compound & system & functional & remark & result \\
\hline
the reaction HCl* → Cl* + H* on Mo(110) precovered with 5.3 Cl per nm² & 1.12 nm² cell & harmonic transition-state theory on rev-vdW-DF2 & this method missed its lab check on clean surfaces' barriers; any barrier to entering the layer is left out; the saddle is mainly another motion than the bond's breaking & log10 of the reactive sticking coefficient at 300 °C, neglecting site blocking by the layer -1.1 \\
SiH(CH$_{3}$)$_{3}$* dissociation to Si(CH$_{3}$)$_{3}$* + H* on Si/Ru(0001) with 11.8 Si atoms/nm² & A = 1.02 nm² & harmonic transition-state theory on RPBE//rev-vdW-DF2 & the surface itself rearranges; counts from the reactant's rearranged layer; may be too fast, as any rise to the separated fragments isn't counted & log₁₀ of the surface reaction probability per collision from the gas phase at 300 °C -8.8 \\